Simulation summary

Compound & Space group & System & Method & Remark & m$_{e}$* [m0] \\
\hline
Cd3Ga3Si2SbO14 & P321 & - & r2SCAN meta-GGA & - & 0.30 \\
AsClTe & P3m1 & - & r2SCAN+D3(BJ) & doubtful: two programs disagree under rev-vdW-DF2 & 0.21 \\
MgSn5O6 & P4mm & - & DFT-LDA & - & 0.39 \\
KHgPS4 & I-4 & - & DFT (PBEsol) & - & 0.64 \\
Ba$_{4}$Cu$_{4}$SSe$_{4}$Te & P-1 & - & DFT (PBEsol) & - & 0.24 \\
Ag$_{2}$F$_{6}$U & P-62m & - & HSE06 hybrid DFT & - & 0.55 \\
CdMgO$_{4}$Zn$_{2}$ & R3m & - & r2SCAN meta-GGA & - & 0.20 \\
O$_{6}$SiSnZn$_{2}$ & R3 & - & r2SCAN meta-GGA & - & 0.27 \\
AlCs$_{2}$H$_{6}$Li & Fm-3m & at the lattice parameters of Rb$_{2}$LiAlH$_{6}$ & LAK & - & 0.48 \\
F$_{6}$InIr & R-3 & - & mBEEF & - & 1.55 \\
C$_{5}$Si$_{4}$Sn & P3m1 & - & DFT (PBEsol) & - & 0.36 \\
AlC$_{3}$Ge$_{2}$NSi & Pm & - & HISS+SOC & - & 0.37 \\